DFT results

According to PBEsol+D3(BJ), Bi$_2$AgS$_3$Cl(010) (P2$_1$/m, #11) (thickness t = 9.9 Å) has an electron affinity of 4.09 eV.